Relaxed structures from a DFT study of the aqueous cleavage of the Si-O bond of Si(OH)F2-OSiH3 (a cluster model of SiO2) by two HF; 3 further explicit waters, its parts already together

They can include metastable forms and fragments. Learned potentials proposed many of the starting structures.

The reactants' complex (4 F, 12 H, 5 O and 2 Si atoms, singlet), relaxed in B3LYP-D4 in a continuum of water:
23
pbc="F F F"
O -2.114 -0.278 0.721
Si -1.43 1.037 1.319
F -0.328 0.681 2.422
F -2.562 1.819 2.132
O -0.741 2.016 0.262
Si -0.712 2.825 -1.185
F 2.137 -1.612 1.724
F 1.104 0.031 -1.88
O 2.321 0.537 0.135
O 0.391 -3.061 0.936
O -0.788 -1.689 -1.063
H -1.655 -0.823 0.016
H -1.459 4.093 -1.018
H 0.699 3.104 -1.518
H -1.353 1.993 -2.228
H 1.395 -2.245 1.382
H 1.616 0.255 -1.017
H 1.927 1.298 0.592
H 2.248 -0.223 0.763
H 0.752 -3.907 0.625
H -0.045 -2.641 0.147
H -1.278 -2.114 -1.785
H -0.123 -1.094 -1.482

An intermediate (4 F, 12 H, 5 O and 2 Si atoms, singlet), relaxed in B3LYP-D4 in a continuum of water:
23
pbc="F F F"
O 0.73 -0.459 -1.719
Si 0.094 -1.641 -0.389
F 1.338 -2.657 -0.879
F -0.979 -2.289 -1.496
O -0.969 -0.381 0.1
Si -2.384 0.102 -0.615
F 1.435 1.667 1.547
F -0.351 -2.669 0.844
O 0.886 2.037 -1.115
O 1.412 -0.892 0.786
O -0.658 0.98 2.358
H 0.821 0.537 -1.5
H -2.815 1.324 0.106
H -3.439 -0.931 -0.483
H -2.188 0.425 -2.048
H -0.572 0.441 3.163
H 2.308 -1.252 0.67
H 1.496 0.076 0.979
H 1.59 2.511 -1.583
H 1.133 2.066 -0.165
H 1.535 -0.745 -2.182
H -0.872 0.35 1.609
H 0.448 1.399 2.009
